Calculated properties

beta-GaAlO3 in C2/m by MACE-MPA-0 (machine-learned potential) → energy of formation -2.60 eV per atom
monoclinic Pd₂TeS₃ in #4 by PBE → energy of formation -0.14 eV per atom